Computed values

r2SCAN gives a Ga substitutional on Si (GaSi) in FeAl₆Si₂ in P-62m, hexagonal (substituted fraction x = 1/6) a density of electronic states g(E) within roughly 0.4 eV on either side of the Fermi level of 0.362 states/eV per atom.
r2SCAN predicts that Bi substituting for Se in a sheet of Si2Se (1 in 16) has a total magnetic moment per cell of 1 Bohr magnetons and a largest local spin magnetic moment μ_spin of 0.321 Bohr magnetons.
PBEsol gives a neutral Hf-on-Sc antisite in ScHfGa6 in P4/mmm (32-atom cell, from the pure elements) a defect formation enthalpy ΔH_f of 0.58 eV.
PBEsol gives a (001) thin film of LaPtGa₂ (about 9 Å thick, orientation given in the ordered crystal's axes, with tin in place of the outermost gallium) an average nearest-neighbor distance of 2.691 Å, a thickness d from the bottommost to the topmost atom of 7.233 Å and a nearest-neighbour distance from a substitution site to the rest of the slab of 2.618 Å.
LAK gives CrClBr₂ in C2/m, monoclinic a calculated bandgap energy of 2.17 eV.
HSE06 predicts that Ti₄NO in I4₁md, tetragonal has a density of electronic states g(E) within roughly 0.4 eV on either side of the Fermi level of 0.392 states/eV per atom.
r2SCAN gives GaGe₂Bi(110) in I-42d, tetragonal (6.4 Å thick film) (remark: doubtful) a vacuum work function of 4.56 eV.
PBEsol predicts that ordered In₀.₂₅Al₀.₇₅P₀.₇₅Sb₀.₂₅ in Pmm2, orthorhombic has a calculated largest spacing between adjacent energy levels near the Fermi level of 0.821 eV and a calculated gap between the highest occupied and lowest unoccupied levels of 0.821 eV.
DD-r²SCANH predicts that CdHgZnTe₃ in P3m1, trigonal has a calculated largest spacing between adjacent energy levels near the Fermi level of 1.003 eV and a calculated gap between the highest occupied and lowest unoccupied levels of 1.003 eV.
PBEsol+DMFT gives a (100) thin film of CdCoOS (≈11-Å-thick layer, indices in the ordered crystal's lattice basis) a largest paramagnetic-state d-shell local moment at long times of 2.632 Bohr magnetons and a max. d-shell μ_inst of 2.700 Bohr magnetons.
r2SCAN predicts that a Ga substitutional on Hg (GaHg) in beta-HgB₄O₇ (substituted fraction x = 1/4) has a total magnetic moment per cell of 1 Bohr magnetons.
v2-sregTM predicts that IrPt₈ in I4/mmm, tetragonal has a density of electronic states g(E) within roughly 0.2 eV on either side of the Fermi level of 1.781 states/eV per atom.
PBEsol gives Ir substituting for Co (next to 6 Ge and 3 Hf) in HfCoGe in P-62c (1 in 12) a density of electronic states g(E) within roughly 0.4 eV on either side of the Fermi level of 0.450 states/eV per atom.
r2SCAN gives Si substituting for Ga (site 4 of 4) in Ga8P7As in Fmm2 (1 in 24) (remark: doubtful) an energy of substitution of 1.76 eV.
AM05 gives a Sn substitutional on Ga (SnGa) (site 2 of 3) in Ca₂Au₃Ga₄Al in C222, orthorhombic (substituted fraction x = 1/12) a density of electronic states g(E) within roughly 0.4 eV on either side of the Fermi level of 0.388 states/eV per atom.
HSE06 predicts that Ba₅Al₅Si in P-6m2, hexagonal (remark: doubtful) has a density of electronic states g(E) within roughly 0.4 eV on either side of the Fermi level of 0.308 states/eV per atom.
HSE12s predicts that MnFe₂Ni(11-20) in P3m1, trigonal (7.3 Å thick film) has a density of electronic states g(E) within roughly 0.2 eV on either side of the Fermi level of 0.190 states/eV per atom, a spin polarization ratio near the Fermi energy of 48.78 % and a largest local spin magnetic moment μ_spin of 4.489 Bohr magnetons.
HSE06 predicts that a neutral vacancy on the In sublattice (VIn) (site 2 of 2) in ordered Sc₀.₃₇₅In₀.₃₇₅Ga₀.₂₅N in C2/m, monoclinic (48-atom cell, chemical potentials of the pure elements) (remark: doubtful: it includes the strain energy of another functional's geometry) has a defect formation enthalpy ΔH_f of 4.93 eV.
vdW-DF3-opt1 predicts that the (001) surface of CaPdIn2 in Cmcm (11.6 Å film) has a density of electronic states g(E) within roughly 0.2 eV on either side of the Fermi level of 0.559 states/eV per atom.
r2SCAN gives the (100) surface of WCo3 in I4/mmm (8.9 Å film) (remark: doubtful) a density of electronic states g(E) within roughly 0.2 eV on either side of the Fermi level of 0.677 states/eV per atom, a spin polarization ratio near the Fermi energy of -25.67 % and a largest local spin magnetic moment μ_spin of 1.921 Bohr magnetons.
HISS predicts that a (100) film of Fe2Pt2Ni5 (about 12 Å thick (on the ordered crystal's own axes), with Mn for the outermost Ni) has a vacuum work function of 4.56 eV.
PBEsol gives Sc₆Ga₂N in Fm-3m, cubic an E_form of -0.83 eV/atom.
PBEsol predicts that Y₂InN(001) in Cmcm, orthorhombic (7.2 Å thick film) has a density of electronic states g(E) within roughly 0.2 eV on either side of the Fermi level of 0.602 states/eV per atom.
r²SCAN+SOC gives a neutral Pt-on-In antisite in Pt9In2Bi in P4/mmm (24-atom cell, from the pure elements) (remark: doubtful: it includes the strain energy of another functional's geometry) a defect formation enthalpy ΔH_f of 2.26 eV.